First-principles data

PBEsol on HSE06 geometries gives the H interstitial paired with Al-site Ca in corundum (alumina) (charge +2, spin 1, about C1 symmetry, nucleus: O with 4 Al at 1.88 to 2.12 Å and 1 O at 2.14 Å, 7.11 Å from the atom with the most spin) an isotropic ¹⁷O HFCC of -16.5 MHz, an anisotropic ¹⁷O hyperfine coupling constant b (A∥ = a + 2b) of -29.8 MHz, a nuclear quadrupole coupling constant of ¹⁷O of -5.85 MHz and a spin density integrated over the atom's Voronoi cell of 0.372 electrons.

DD-PBE0 on HSE06 geometries predicts that Hf-site Mg paired with Hf-site La in ordered Hf0.5Zr0.5O2 (Pc, no. 7) (polar orthorhombic phase, Hf and Zr in alternate (001) planes, charge 0, spin 1/2, about C1 symmetry, nucleus: O with 2 Zr at 2.03 to 2.04 Å and 1 La at 2.36 Å, 2.61 Å from the atom with the most spin) (remark: a lower, rearranged state exists) has an isotropic ¹⁷O HFCC of -5.83 MHz, an anisotropic ¹⁷O hyperfine coupling constant b (A∥ = a + 2b) of -5.48 MHz, a nuclear quadrupole coupling constant of ¹⁷O of 0.97 MHz and a spin density integrated over the atom's Voronoi cell of 0.031 electrons.

r2SCAN on HSE06 geometries gives Zn-site Rh in B4 zinc oxide (charge +1, spin 1, about C3v symmetry, nucleus: O with 4 Zn at 1.96 to 1.98 Å, 4.97 Å from the atom with the most spin, mean of 6 alike) (remark: in a test radical the isotropic part was over 25% off the all-electron value) an isotropic ¹⁷O HFCC of -2.04 MHz and an anisotropic ¹⁷O hyperfine coupling constant b (A∥ = a + 2b) of -0.58 MHz.

DD-PBE0 on HSE06 geometries gives Mg on Ga's site next to Mg on Ga's site in β-Ga2O3 (C2/m) (charge +1, spin 3/2, on the Ga site with 6 O at a mean 2.00 Å and the Ga site with 6 O at a mean 2.00 Å, about C1 symmetry, nucleus: O with 2 Ga at 1.91 to 2.12 Å and 1 Mg at 2.15 Å, with the most spin) an isotropic ¹⁷O HFCC of -17.7 MHz, an anisotropic ¹⁷O hyperfine coupling constant b (A∥ = a + 2b) of -43.8 MHz, a nuclear quadrupole coupling constant of ¹⁷O of -14.5 MHz and a spin density integrated over the atom's Voronoi cell of 0.894 electrons.

DD-PBE0 on HSE06 geometries gives Nb on Zr's site next to Si on Zr's site in monoclinic ZrO2 (P21/c) (charge 0, spin 1/2, about C1 symmetry, nucleus: O with 1 Si at 1.68 Å, 2 Zr at 2.36 to 2.82 Å and 1 Nb at 2.51 Å, 2.51 Å from the atom with the most spin) an isotropic ¹⁷O HFCC of -2.92 MHz, an anisotropic ¹⁷O hyperfine coupling constant b (A∥ = a + 2b) of -1.51 MHz, a nuclear quadrupole coupling constant of ¹⁷O of -5.21 MHz and a spin density integrated over the atom's Voronoi cell of 0.014 electrons.

PBEsol on HSE06 geometries predicts that the Li interstitial paired with Hf-site In in monoclinic hafnium oxide (P21/c, no. 14) (charge +1, spin 1/2, about C1 symmetry, nucleus: O with 3 Hf at 2.04 to 2.12 Å, 2.78 Å from the atom with the most spin) has an isotropic ¹⁷O HFCC of -3.22 MHz, an anisotropic ¹⁷O hyperfine coupling constant b (A∥ = a + 2b) of -8.52 MHz, a nuclear quadrupole coupling constant of ¹⁷O of 0.83 MHz and a spin density integrated over the atom's Voronoi cell of 0.053 electrons.

DD-PBE0 on HSE06 geometries gives Mg-site Ti paired with Mg-site B in rock-salt magnesium oxide (charge +1, spin 1, about C1 symmetry, nucleus: O with 5 Mg at 2.09 to 2.13 Å and 1 Ti at 2.13 Å, 2.13 Å from the atom with the most spin) an isotropic ¹⁷O HFCC of 0.62 MHz, an anisotropic ¹⁷O hyperfine coupling constant b (A∥ = a + 2b) of -2.18 MHz, a nuclear quadrupole coupling constant of ¹⁷O of 0.51 MHz and a spin density integrated over the atom's Voronoi cell of 0.035 electrons.

r2SCAN on HSE06 geometries gives O-site F paired with Si-site Al in hafnon (hafnium silicate) (charge +1, spin 1/2, about C1 symmetry, nucleus: O with 1 Si at 1.63 Å and 2 Hf at 2.11 to 2.31 Å, 2.76 Å from the atom with the most spin) (remark: in a test radical the isotropic part was over 25% off the all-electron value) an isotropic ¹⁷O HFCC of -6.01 MHz and an anisotropic ¹⁷O hyperfine coupling constant b (A∥ = a + 2b) of -7.79 MHz.

DD-PBE0 on HSE06 geometries predicts that Al on Ti's site next to F on O's site in rutile TiO2 (P42/mnm) (charge +1, spin 1/2, about C1 symmetry, nucleus: O with 3 Ti at 1.90 to 2.01 Å, 2.79 Å from the atom with the most spin, mean of 2 alike) has an isotropic ¹⁷O HFCC of -4.13 MHz, an anisotropic ¹⁷O hyperfine coupling constant b (A∥ = a + 2b) of -4.48 MHz, a nuclear quadrupole coupling constant of ¹⁷O of 1.44 MHz and a spin density integrated over the atom's Voronoi cell of 0.025 electrons.

HSE predicts that Ga on Si's site next to Ga on Si's site in alpha-quartz SiO2 (P3221) (charge -1, spin 1/2, about C1 symmetry, nucleus: O with 2 Ga at 1.90 to 1.92 Å, with the most spin) has an isotropic ¹⁷O HFCC of -48.5 MHz, an anisotropic ¹⁷O hyperfine coupling constant b (A∥ = a + 2b) of -137 MHz, a nuclear quadrupole coupling constant of ¹⁷O of -15.0 MHz, an EFG asymmetry parameter η of 0.39, a spin density integrated over the atom's Voronoi cell of 0.949 electrons and a spin-up minus spin-down s occupation in the atom's PAW sphere of 0.013 electrons.

HSE gives O-site N paired with O-site F in tetragonal rutile tin dioxide (charge +1, spin 1/2, about C2v symmetry, nucleus: O with 3 Sn at 2.05 to 2.07 Å, 3.43 Å from the atom with the most spin, mean of 2 alike) an isotropic ¹⁷O HFCC of 0.13 MHz, an anisotropic ¹⁷O hyperfine coupling constant b (A∥ = a + 2b) of -0.80 MHz, a nuclear quadrupole coupling constant of ¹⁷O of 6.50 MHz, an EFG asymmetry parameter η of 0.15, a spin density integrated over the atom's Voronoi cell of 0.003 electrons and a p contribution to the site's PAW-sphere spin magnetisation of 0.003 electrons.

r2SCAN on HSE06 geometries predicts that La-site Fe in A-lanthanum oxide (charge 0, spin 5/2, about C3v symmetry, nucleus: O with 1 Fe at 1.93 Å and 3 La at 2.37 Å, 1.93 Å from the atom with the most spin) (remark: in a test radical the isotropic part was over 25% off the all-electron value) has an isotropic ¹⁷O HFCC of -14.1 MHz and an anisotropic ¹⁷O hyperfine coupling constant b (A∥ = a + 2b) of -2.92 MHz.

DD-PBE0 on HSE06 geometries gives Y-site Cu in cubic yttrium oxide (charge +1, spin 1/2, on the Y site with 6 O at a mean 2.28 Å, about C1 symmetry, nucleus: O with 1 Cu at 1.90 Å and 3 Y at 2.29 to 2.41 Å, 3.09 Å from the atom with the most spin) an isotropic ¹⁷O HFCC of -2.36 MHz, an anisotropic ¹⁷O hyperfine coupling constant b (A∥ = a + 2b) of -3.27 MHz, a nuclear quadrupole coupling constant of ¹⁷O of -7.03 MHz and a spin density integrated over the atom's Voronoi cell of 0.018 electrons.

PBEsol on HSE06 geometries gives Ir on Ge's site in rutile GeO2 (P42/mnm) (charge 0, spin 1/2, about D2h symmetry, nucleus: O with 3 Ge at 1.88 to 1.91 Å, 3.93 Å from the atom with the most spin, mean of 8 alike) an isotropic ¹⁷O HFCC of -1.02 MHz, an anisotropic ¹⁷O hyperfine coupling constant b (A∥ = a + 2b) of -0.65 MHz, a nuclear quadrupole coupling constant of ¹⁷O of 7.77 MHz and a spin density integrated over the atom's Voronoi cell of 0.003 electrons.